Calculated properties

Q: What does HSE06 ΔSCF on r²SCAN+rVV10 geometries give for an O atom (in Cl4MoO; bonded to Mo) of reacted MoOCl4 (split into Cl3MoO (on O) and Cl (on Hf)) on non-crystalline HfO₂ carrying 6.7 OH per nm² of surface (at a coverage of 0.84/nm²) (remark: not checked against measurements; one small patch, and a learned potential made the glass; other products may be lower; less sure, as electrons probably drifted into a level that the hole pulls down)?
A: The O 1s core-level shift with respect to Mo-bound O in gaseous MoOCl₄ is -2.91 eV.

Task: estimate the PBEsol ΔSCF on HSE06 geometries result for an O atom (bonded to 2 Hf at 2.06 to 2.11 Å and 1 Zr at 2.14 Å; 2.7 Å from the defect's centre; 5.7 Å into the orthorhombic Hf0.5Zr0.5O2 from the interface) at an O vacancy (charge +1; spin moment 1 μB; 3.0 Å into the orthorhombic Hf0.5Zr0.5O2 from the interface) in a stack of orthorhombic-phase (100) Hf₀.₅Zr₀.₅O₂ on top of a-SiO₂ (remark: atoms' shifts narrowly missed their lab check; one small model of the interface; the alloy is an ordered stand-in; the mean of any spin-split line).
Answer: change in the same atom's O 1s binding energy on introducing the defect 0.17 eV

Task: estimate the r²SCAN ΔSCF on HSE06 geometries result for an O atom (bonded to 3 Al at 1.75 to 2.17 Å; 5.4 Å into the amorphous Al2O3 from the interface) in a stack of Al₂O₃-on-germanium system with (001) substrate orientation (remark: atoms' shifts narrowly missed their lab check; one small model of the interface).
Answer: O 1s XPS peak shift towards higher binding energy from the average position inside the amorphous Al₂O₃ -0.53 eV

Task: estimate the LAK ΔSCF on r²SCAN geometries result for an O atom (neighbours Ga at 1.76 Å (which has 4 O), Ga at 1.79 Å (4 O)) in low-density non-crystalline InGaZnO₄ (mass density 5.53 g/cm³) (non-defective cell, melt-quench realization 5) (remark: not checked against measurements; a learned potential made the glass).
Answer: oxygen 1s core-level binding energy minus its mean value in the film without defects -0.66 eV

Q: What does HSE06 ΔSCF on r²SCAN geometries give for a substitutional Sb impurity at the Ga site in beta-gallium(III) oxide (charge 0, on the Ga site with 6 O at 1.94 to 2.07 Å, atom: O with 2 Ga at 1.82 Å and 1 Sb at 2.15 Å, 2.1 Å from the defect) (remark: such values missed their lab check)?
A: The O 1s BE shift referenced to the same crystallographic site in the pristine host is -0.59 eV and the O 1s binding energy minus its site-averaged value in the defect-free lattice is -0.46 eV.

Q: What does LAK ΔSCF on r²SCAN geometries give for an O atom (neighbours Ga at 1.87 Å (which has 4 O), Zn at 1.96 Å (4 O), In at 2.17 Å (6 O), Zn at 2.24 Å (5 O)) in amorphous multicomponent oxide with In, Ga and Zn cations in a mole ratio of 1:3:6 (non-defective cell, melt-quench realization 3) (remark: not checked against measurements; a learned potential made the glass)?
A: The oxygen 1s core-level binding energy minus its mean value in the film without defects is 0.03 eV.

Task: estimate the PBEsol ΔSCF on HSE06 geometries result for an O atom (bonded to 2 Si at 1.65 to 1.71 Å with an angle of 142°; 2.9 Å from the defect's centre; 1.2 Å into the amorphous SiO2 from the Si/SiO2 interface at the channel's upper face) at a Si dangling bond (backed by three Si) (charge 0; spin moment 1 μB; 1.1 Å into the Si from the Si/SiO2 interface at the channel's upper face) in a stack of HfO₂/SiO₂:N/Si(001) (remark: atoms' shifts narrowly missed their lab check; one small model of the interface; the mean of any spin-split line).
Answer: ΔE_B(O 1s) relative to the average inside the defect-free amorphous SiO₂ on the upper channel surface -0.73 eV

Q: What does r²SCAN ΔSCF give for an O atom (neighbours Ga at 1.84 Å (which has 4 O), Ga at 1.87 Å (4 O), Ga at 1.88 Å (4 O); 2.75 Å from the defect) at interstitial H (charge -1; as H on metal; nearest metals Ga at 1.8 Å, Zn at 1.9 Å, In at 2.0 Å, Ga at 3.3 Å and Zn at 3.7 Å) in amorphous In-Ga-Zn oxide (In:Ga:Zn = 2:2:1) (remark: not checked against measurements; a learned potential made the glass; usually not the lowest form at this charge; without the cell's charged background, about 0.2 eV higher per unit of positive charge)?
A: The oxygen 1s core-level binding energy minus its mean value in the film without defects is 0.81 eV.